When an isolated slab of 6 cation layers cut parallel to the (100) plane of β-Ga2O3 (space group C2/m) (indexed on a 12.2 × 3.0 × 5.8 Å cell, 2×1 cell, with 2 HCl taken up on each face per 35 Å² cell) is calculated with r²SCAN+rVV10 (remark: not checked against measurements), the surface stress component parallel to the 6.08 Å lattice vector (positive = tensile) is -2.23 N/m, the surface stress in the in-plane direction orthogonal to the 6.08 Å edge of the surface cell (positive values tensile) is -1.63 N/m and the absolute value of the shear surface stress τxy with x parallel to the 6.08 Å lattice vector is 0.00 N/m.